Computed values

Within r²SCAN, AlInPSb (P3m1, #156) is found to have a density of electronic states g(E) within roughly 0.2 eV on either side of the Fermi level of 0.028 states/eV per atom.

Within PBE, TiTaN2 (Imm2, #44) is found to have a density of electronic states g(E) within roughly 0.2 eV on either side of the Fermi level of 0.683 states/eV per atom and a Fermi-surface average of v_F of 2.412 10⁵ m/s.

Sn4BNS2 (P-3m1, #164) was studied in PBE, where its density of electronic states g(E) within roughly 0.2 eV on either side of the Fermi level equals 0.361 states/eV per atom.

YBaAs (I4/mmm, #139) (-2% (110) biaxial strain) was studied in rSCAN, where its density of electronic states g(E) within roughly 0.2 eV on either side of the Fermi level equals 0.894 states/eV per atom.